{"formula": "NiAs-type PtSn", "sg": "P6_3/mmc", "xc": "r2SCAN+SOC", "near-Fermi-level density of states (DOS, window half-width ≈ 0.4 eV) [states/eV per atom]": 0.367}